DFT results

According to optB86b-vdW, Hf2Ru3Sb2 [R3m] has a magnetic moment of 0.0 μB per atom.
According to r2SCAN meta-GGA, ZnAl4 [R-3m] has a magnetic moment of 0.0 μB per atom.